[DFT (r2SCAN)] SrYSnSb3 (P3m1): total magnetic moment per atom = 0.0 μB/atom
[r2SCAN+rVV10] HfSiF8 (R-3m): total magnetic moment per atom = 0.0 μB/atom
[DFT (r2SCAN)] TaV3Cr2B4 (I4/m): total magnetic moment per atom = 0.0 μB/atom
[r2SCAN+U] SrCa2Cr2O7 (Cmcm): total magnetic moment per atom = 0.0 μB/atom
[DFT (r2SCAN)] Ni5Rh6Be5 (P4/mmm) (remark: the magnetic order is undecided): total magnetic moment per atom = 0.0 μB/atom
[DFT (r2SCAN)] BaMoAgP3 (Pm): total magnetic moment per atom = 0.0 μB/atom
[r2SCAN+rVV10] IrSb2O5 (Pc) (remark: the magnetic order is undecided): total magnetic moment per atom = 0.0 μB/atom
[r2SCAN+rVV10] CaAuAs (P63/mmc): total magnetic moment per atom = 0.0 μB/atom
[DFT (r2SCAN)] SrFeCuAs2 (P3m1): total magnetic moment per atom = 0.0 μB/atom
[r2SCAN+rVV10] AgCuPtS2 (Cmc21): total magnetic moment per atom = 0.0 μB/atom
[DFT (r2SCAN)] Sr4Ru2MoO12 (R-3): total magnetic moment per atom = 0.0 μB/atom
[DFT (r2SCAN)] MnPdGe2 (P31m) (remark: the magnetic order is undecided): total magnetic moment per atom = 0.9 μB/atom
[DFT (r2SCAN)] LaGa2Al2 (I4/mmm): total magnetic moment per atom = 0.0 μB/atom
[r2SCAN+rVV10] SrMgTe2 (P-3m1): total magnetic moment per atom = 0.0 μB/atom
[DFT (r2SCAN)] InGe14As (F-43m): total magnetic moment per atom = 0.0 μB/atom
[DFT (r2SCAN)] Lu2ZrO5 (P21/c): total magnetic moment per atom = 0.0 μB/atom
[r2SCAN+rVV10] In2SbSe5 (P-3m1): total magnetic moment per atom = 0.0 μB/atom
[DFT (r2SCAN)] Zn2MoO5 (C2/c): total magnetic moment per atom = 0.0 μB/atom
[DFT (r2SCAN)] AuSn5Ge (P63/mmc): total magnetic moment per atom = 0.0 μB/atom
[r2SCAN+rVV10] Mn2CrSbS6 (C2/c): total magnetic moment per atom = 1.1 μB/atom
[DFT (r2SCAN)] InZr2TiN5 (P63/mmc): total magnetic moment per atom = 0.0 μB/atom
[DFT (r2SCAN)] Ba2PF (C2/c): total magnetic moment per atom = 0.0 μB/atom
[r2SCAN+U] Ni2TiSiO6 (P-1): total magnetic moment per atom = 0.0 μB/atom
[DFT (r2SCAN)] CaAgSe2 (Fd-3m): total magnetic moment per atom = 0.2 μB/atom
[DFT (r2SCAN)] Ta4Ge (I4/mmm): total magnetic moment per atom = 0.0 μB/atom
[DFT (r2SCAN)] MnFeSi5 (P-1): total magnetic moment per atom = 0.0 μB/atom
[DFT (r2SCAN)] TiInC (C2/m): total magnetic moment per atom = 0.0 μB/atom
[DFT (r2SCAN)] Fe2AlS4 (Fd-3m) (remark: the magnetic order is undecided): total magnetic moment per atom = 0.0 μB/atom
[DFT (r2SCAN)] Ca3Ru (Pnma): total magnetic moment per atom = 0.0 μB/atom
[DFT (r2SCAN)] ZnWSiN4 (R3m) (remark: the magnetic order is undecided): total magnetic moment per atom = 0.0 μB/atom
[r2SCAN+rVV10] Hf2VN4 (C2/m): total magnetic moment per atom = 0.0 μB/atom
[r2SCANh] CaC2 (P2): total magnetic moment per atom = 0.0 μB/atom